DFT results

Formula  Symmetry  Case  Theory  Remark  Result
amorphous InGaZnO_x (In/Ga/Zn molar ratio 2/1/2)  -  O atom (bonded to 2 In, 1 Ga and 1 Zn; 2.11 Å from the defect) at interstitial H (charge -1; as a hydroxyl; nearest metals Ga at 2.3 Å, In at 2.4 Å, Zn at 2.7 Å, In at 2.7 Å and Zn at 2.8 Å)  DFT (r2SCAN)  such values missed their lab check; a learned potential made the glass; it may ionize in a larger cell; metals trap two of the electrons, and in HSE06 such forms are almost never as stable as charge +1  nuclear quadrupole coupling constant C_Q of ¹⁷O -3.18 MHz; η (EFG) 0.84
bixbyite In2O3  Ia-3  vacancy of In, in its lowest form at each charge  DD-r2SCAN  its two charges lie on unlike sites or axes; not checked against measurements  charge-state transition level (0/3-) referenced to the VBM 2.51 eV; pressure coefficient of ε(0/-3) − EV 14 meV/GPa; d[EC − ε(0/-3)]/dP 22 meV/GPa
molecule of N₂ occupying an interstice of an amorphous InGaZnO₄ network quenched at 3 kelvin per picosecond  -  adjacent to a void, where the charge 0 state is an N₂ molecule with one N bound to In (2.54 Å) and one bound to no metal, Fermi energy at the conduction band edge, relative to gaseous N₂  HISS  a learned potential made the glass; not checked against measurements; without dispersion; one site in one model  energy of formation for charge state 0 1.32 eV
isolated neutral Te–Te diatomic system  -  collision treated classically, repulsive wall only, lowest state found, as a function of relative translational energy  scalar-relativistic r2SCAN  not checked against measurements  momentum-transport cross section for collisions at 100 eV 5.95 Å²; momentum-transport cross section for collisions at 300 eV 3.79 Å²; momentum-transport cross section for collisions at 1000 eV 2.14 Å²; momentum-transport cross section for collisions at 3000 eV 1.14 Å²